First-principles data

According to r²SCAN with HSE06's shift, Al0.87Mg0.13O1.435 glass (remark: a learned potential made the glass) has a calculated Tauc-plot optical bandgap of 5.37 eV and a n(633 nm) of 1.661. According to r²SCAN with HSE06's shift, Ti0.33Nb0.31Si0.3Ta0.06O2.185 glass (remark: a learned potential made the glass) has a calculated Tauc-plot optical bandgap of 4.46 eV and a n(633 nm) of 1.968. According to r²SCAN with HSE06's shift, amorphous Sb48Ga8Te44 (remark: a learned potential made the glass; this method failed a lab check: Tauc gap, between like materials) has a calculated Tauc-plot optical bandgap of 0.422 eV. According to r²SCAN+rVV10, amorphous Ge36As34Te30 (remark: a learned potential made the glass) has a mass per unit volume of 5.224 g cm⁻³, an elastic modulus (E) of 30.7 GPa, a mean coordination number ⟨r⟩ of 3.07, an average bond distance of 2.574 Å and an energy of formation of 0.0901 eV atom⁻¹.